DFT results

- MoBr3 (R-3c): HSE06 hybrid DFT (remark: not the ground state; doubtful: two programs disagree under PBEsol) formation enthalpy -0.73 eV/atom; vs measured: MoBr3 (phase not stated): formation enthalpy = -283.7 kJ/mol (298.15 K, equilibrium measurements)
- Cu2ZnSiS2Te2 (C2): DFT-LDA (remark: doubtful: it includes the strain energy of another functional's geometry) formation enthalpy -0.33 eV/atom
- Ga3In2As2Sb3 (Imm2, orthorhombic): DFT-LDA (remark: doubtful: it includes the strain energy of another functional's geometry) formation enthalpy -0.13 eV/atom
- Mo8SiGe3 (P422, tetragonal): r²SCAN+SOC formation enthalpy -0.04 eV/atom
- MoMgS4 (P2/c, monoclinic): SCAN (remark: doubtful: it includes the strain energy of another functional's geometry) formation enthalpy -0.72 eV/atom
- Rh5Mo (P-62m, hexagonal): PET-OMAD-S (machine-learned potential) formation enthalpy -0.16 eV/atom
- Pt2Ni4AlGe5 (I4/mmm): DFT (PBEsol) formation enthalpy -0.21 eV/atom
- FeMn2Mo3W3Nb3 (Imm2, orthorhombic): r2SCAN meta-GGA (remark: doubtful) formation enthalpy 0.07 eV/atom
- AlGa2In2As5 (Imm2, orthorhombic): AM05 (remark: doubtful: it includes the strain energy of another functional's geometry) formation enthalpy -0.28 eV/atom
- Al2Sr3O6 (I4/mmm, tetragonal): DFT (PBEsol) formation enthalpy -2.99 eV/atom; vs measured: Al2Sr3O6 (Pa-3): formation enthalpy = -3544.7 kJ/mol (298 K)
- Zr3Se5Te (P3m1): PET-MAD-S 1.6 (machine-learned potential) (remark: doubtful: it includes the strain energy of another functional's geometry) formation enthalpy -1.49 eV/atom
- Ag5La (F-43m, cubic): MS2 (remark: doubtful: it includes the strain energy of another functional's geometry) formation enthalpy -0.19 eV/atom